Computed values

formula	system	method	remark	result
adsorbate-free amorphous Al$_2$O$_3$	HfCl4 adsorbed, 1.11 nm² cell	r2SCAN+rVV10	one patch of a glass that a learned potential made	shortest distance from the molecule's Hf to the surface's O 2.13 Å; shortest distance from the molecule's Cl to the surface's Al 2.25 Å; elongation of the molecule's most stretched Hf-Cl bond on adsorption 12 %; net Bader charge of the adsorbed molecule -0.22 e
(2×2) oxygen-covered Ru(0001) surface (¼ ML in threefold hcp sites)	HfCl4 adsorbed, 1.01 nm² cell	r2SCAN+rVV10	-	shortest distance from the molecule's Hf to the surface's O 2.01 Å; shortest distance from the molecule's Hf to the surface's Ru 2.74 Å; shortest distance from the molecule's Cl to the surface's Ru 2.49 Å; elongation of the molecule's most stretched Hf-Cl bond on adsorption 10 %; net Bader charge of the adsorbed molecule 0.00 e
non-crystalline SiO$_2$ with 4.1 surface OH groups per square nanometer	tetraisopropoxohafnium adsorbed on a full inhibitor layer of acetic acid (bound by AcOH + OH* → C2H3O2* + H2O; 3.4 per nm²), 1.45 nm² cell	r2SCAN+rVV10	one patch of a glass that a learned potential made; the slab has a lower form	shortest distance from the molecule's Hf to the surface's O 2.35 Å; shortest distance from the molecule's Hf to an inhibitor's O 2.30 Å; shortest distance from the molecule's O to the surface's Si 1.80 Å; height of the precursor's Hf above the undisturbed layer's top heavy atom -0.7 Å; net Bader charge of the adsorbed molecule 0.00 e